Within DFT-r2SCAN, a substitutional tin impurity at the niobium site in A15 triniobium germanide (#223) (substituted fraction x = 1/24) is found to have a substitution energy of 0.4 eV.
Within DFT-r2SCAN, TaSe4 (P4/mcc) is found to have a density of states within about 0.2 eV of the Fermi level of 0.239 states/eV per atom.
orthorhombic ordered W$_{0.5}$Mo$_{0.5}$C (#44) was studied in DFT-r2SCAN, where its density of states within about 0.2 eV of the Fermi level equals 0.168 states/eV per atom.
Within DFT-HSE06, rhombohedral NaYTl$_{2}$Cl$_{6}$ (#148) is found to have an electron effective mass of 0.66 m_e.
The (11$\bar{2}$0) face of rhombohedral ordered PbS$_{0.2}$Te$_{0.8}$ (#166) (film 9.0 angstroms in thickness) was studied in DFT-HSE06, where its surface energy equals 0.2 J/m2.
Within DFT-PBEsol, a substitutional lanthanum impurity at the scandium site in rhombohedral Sc$_{2}$PBi (#166) (substituted fraction x = 1/14) is found to have a substitution energy of 0.0 eV.
monoclinic Zr$_{3}$SiGe$_{2}$ (#15) was studied in PET-OMAD-S (machine-learned potential), where its volume equals 18 Å³/atom.
Within DFT-HSE06, the (0001) face of hexagonal Rh$_{3}$Pt (#194) (film 8.8 angstroms in thickness) (remark: doubtful: it includes the strain energy of another functional's geometry) is found to have a surface energy of 1.9 J/m2.
Within DFT-HSE06, SrPbSe2 (P4/mmm) is found to have a lattice constant a of 4.400 Å, a lattice constant c of 6.210 Å, a density of 6.253 g/cm³, a mean distance to the nearest neighbour of 3.105 Å and a shortest distance between two atoms of 3.105 Å.
Within DFT-PBEsol, cubic ordered CoAl$_{0.5}$Ga$_{0.5}$ (#225) is found to have a density of states within about 0.4 eV of the Fermi level of 0.554 states/eV per atom.
Within DFT-r2SCAN, the neutral germanium vacancy (site 2 of 5) in monoclinic Ti$_{4}$GaGe$_{7}$ (#5) (cell size N$_{atoms}$ = 48) is found to have a density of states within about 0.4 eV of the Fermi level of 0.365 states/eV per atom.
Mo substituting for Hf in Hf2Zr3CrN6 (P-3m1) (1 in 6) was studied in PBEsol+DMFT, where its largest lasting moment of a d shell in the paramagnet equals 2.480 μB and its largest instantaneous moment of a d shell equals 2.791 μB.
Within DFT-HSE06, the (100) face of monoclinic KAgInCl$_{6}$ (#5) (film 6.9 angstroms in thickness) is found to have a calculated band gap of 0.0 eV.
Within DFT-PBEsol, the (110) face of cubic Fr$_{2}$ScInCl$_{6}$ (#225) (film 7.7 angstroms in thickness) is found to have an ionization potential of 6.2 eV.
Within DFT-PBEsol, tetragonal Y$_{4}$HfRh$_{5}$ (#123) is found to have a formation energy of -0.8 eV/atom.
A neutral Ni vacancy (site 2 of 2) in Ni3Se4O10Cl2 (C2/m) (38-atom cell) was studied in DFT-PBEsol (remark: not the ground state; doubtful: the cell isn't fully relaxed), where its net spin moment of the cell equals 8 μB and its largest spin moment on one atom equals 1.505 μB.